Simulation summary

Crystal  Symmetry  Functional  Result
SrCdSi  P63/mmc  DFT (r2SCAN)  solar absorptance at zero transmittance 50 %; daylight transmission at 10 nm thickness 21 %; spectral width of the hyperbolic regime 0.00 eV; mean interband ε″ (800–2500 nm) 8.6
LiSmGe2  Pnma  DFT (r2SCAN)  bulk modulus B0 63 GPa
Ba2Mn2AlF11  P32  r2SCAN+U  first-neighbor distance r(Al–F) 1.75 angstrom; first-neighbor distance r(Mn–F) 2.02 angstrom; first-neighbor distance r(Ba–F) 2.62 angstrom
La2 Np1 Rb2 S6  No. 12  r2SCAN+rVV10  convex hull distance ΔE_hull 44 meV/atom; cohesive energy Ec 5.12 eV/atom; ρ_calc 4.15 g/cm3; energy of formation including the spin-orbit interaction -2.075 eV/atom
Au1 Ni4 Tm1  No. 216  DFT (r2SCAN)  single-crystal elastic constant C11 260 GPa; single-crystal elastic constant C12 122 GPa; single-crystal elastic constant C44 83.2 GPa
Fe1 Ru3 V4  No. 47  DFT (r2SCAN)  400–700 nm absorption cross section per volume of a sphere in water in the small-particle limit 7.2 μm²/μm³; 700–1350 nm absorption cross section per volume of a sphere in water in the small-particle limit 4.0 μm²/μm³
Ca1 F9 Mn2 Rb3  No. 164  r2SCAN+U  Mn quadrupolar coupling constant CQ (absolute value) 0.894 MHz; highest pure quadrupole resonance frequency of manganese 0.268 MHz
Cl6 Hg1 Np1 Tl2  No. 146  r2SCAN+rVV10  electron effective mass m* 42.00 mₑ